Computed values

| crystal | space group | functional | remark | result |
|---|---|---|---|---|
| ZrMoN | P4/nmm | r²SCAN | - | density 8.31 g/cm^3; ΔE vs. competing phases 12 meV/atom; cohesive energy 6.66 eV per atom; electronic density of states at the Fermi level N(E_F) 0.16 per eV per atom |
| Li4Mn3O7 | P-1, No. 2 | r2SCAN+U | the magnetic order is undecided | net magnetization 0.2 μB per atom |